DFT results

At the DFT-PBEsol level, the band of the Ge-H stretch of GeH bonded to Ge and two Si (2 modes per cell) at the reacting site after the step H* + H* → H2(g) (with one atom from each of two neighbouring top atoms that aren't dimerised (GeH-H and GeH-H); each site atom also has an outer H) on H-covered Si(001)-2×1 (2.4 nm² cell) (remark: not checked against measurements; the product may have lower forms; rough, from few k-points) shows an infrared band strength per cell, summed over the two in-plane axes of 76 km/mol.
According to HSE06 on r²SCAN geometries, an O atom (bonded to 1 In, 1 Ga and 1 Zn; 3.79 Å from the defect) at interstitial H (charge -1; as a hydroxyl; nearest metals In at 2.6 Å, Zn at 2.7 Å, In at 2.7 Å, Ga at 3.0 Å and Ga at 3.1 Å) in low-density non-crystalline InGaZnO₄ (mass density 4.75 g/cm³) (remark: such values missed their lab check; a learned potential made the glass; metals trap two of the electrons, and in HSE06 such forms are almost never as stable as charge +1) has a ¹⁷O C_Q of 5.21 MHz.
According to r²SCAN+rVV10, a free-standing HfO₂ slab (parent phase: monoclinic P21/c, orientation: (111), cation layers: 5) (49 Å² surface cell, 2 O swapped for NH on each of the top and bottom faces) (remark: not checked against measurements; sensitive to the arrangement of H) has a magnitude of the vacuum-level step across the film of 0.00 eV and an ionisation energy change ΔIE from the bare film (bulk band-edge reference, two-face average) of -1.02 eV.
At the transition-state theory on r²SCAN+rVV10 level, the reaction OH* + PhPO3H2 → C6H6O3P* + H2O (PhPO3H2 = phenylphosphonic acid) on methylated amorphous SiO₂ with 2.8 × 10¹⁴ Si-CH₃/cm² and 1.4 × 10¹⁴ OH/cm² (SiOCH model) (at a gas pressure of 10 Pa, in a 1.45 nm² simulation cell) (remark: this method missed its lab check on sticking probabilities; one patch of a glass that a learned potential made; the slab may have a lower form) shows an activation energy for reaction out of the adsorbed state from the Arrhenius equation at 250 °C of 1.86 eV, a base-10 logarithm of the Arrhenius A factor for reaction from the adsorbed precursor state in s⁻¹ at 250 °C of 13.2, a log10[k(250 °C)/s⁻¹] for the adsorbed precursor state reacting of -4.8 and a log10 of the reactive uptake coefficient at 250 °C of -11.1.
According to ωB97M-V//ωB97X-D3(BJ), Zr(SH)₃⁺ → Zr(SH)₂⁺ + SH (gas phase) (remark: not checked against measurements) has a ΔE of dissociation at 0 K of 3.74 eV.
At the transition-state theory on r²SCAN+rVV10 level, the reaction InCp → In* + C5H5* (InCp = (cyclopentadienyl)indium) on a-Al₂O₃ (7.2 OH/nm²) (at a gas pressure of 10 Pa, in a 1.11 nm² simulation cell) (remark: this method missed its lab check on sticking probabilities; a higher saddle may lie on the way; one patch of a glass that a learned potential made; other bonds change too; the adsorbed molecule has a nearly broken bond; the product can fall back, so it assumes a further step that takes 1 s; the slab has a lower form; with estimated vibrations) shows a log10 of the net rate per site in s⁻¹ at 150 °C, ignoring competing reactions of -11.0, a log10 of the net rate per site in s⁻¹ at 250 °C, ignoring competing reactions of -11.3, a log10 of the net rate per site in s⁻¹ at 350 °C, ignoring competing reactions of -11.6 and a log10 of the net rate per site in s⁻¹ at 450 °C, ignoring competing reactions of -11.7.
According to PBEsol ΔSCF on r²SCAN+rVV10 geometries, an I atom (bonded to C, and to Ru of the surface) of intact adsorbed EtI on Ru(0001)-(2×2) with 0.25 ML of O in hcp sites (adsorbate coverage of 0.99 per nm²) (remark: its lab check passed, but had no case like this) has an I 3d5/2 core-level binding energy relative to EF (calibrated against one experimental peak) of 620.24 eV.
At the r²SCAN+rVV10 level, the reaction MoO2Br2 → MoO2Br* + Br* at a full inhibitor layer of (dimethylamino)trimethylsilane (bound by SiMe3(NMe2) → SiC5H14N* + ½ H2; 2.0 per nm²) on bare Mo(110) surface (surface cell area 1.54 nm²) (remark: other bonds change too; the inhibitors move aside, over an unknown barrier) shows a transition-state Bader charge of the reacting Br atom of -0.58 e.